Calculations on a P_Si center (site 2 of 4) in CSi7 in P-4m2 (site fraction 1/28) with r2SCAN meta-GGA yield a density of states within about 0.4 eV of the Fermi energy of 0.107 states/eV per atom.
With DFT (PBE), we obtain for FeCo3 in P4/mmm a length of lattice vector a of 2.506 Å, a cell length c of 7.137 Å, a density of 8.621 g cm⁻³, an average nearest-neighbor distance of 2.481 Å and a min. internuclear distance of 2.473 Å.
With DFT-LDA, we obtain for a sheet of Bi3Sb3SeS2Te6 (remark: doubtful: the cell and its end members may not have kept one structure) a mixing enthalpy ΔH_mix with respect to BiSbSeTe2 and BiSbSTe2 in the same 2D structure of -0.050 meV atom⁻¹.
Calculations on a H_i (q = 0) center in SnSi2Ge3 in Cm (36-atom simulation cell, with respect to the elemental phases) with DFT-LDA (remark: doubtful: it includes the strain energy of another functional's geometry) yield an E_f of 1.2 eV.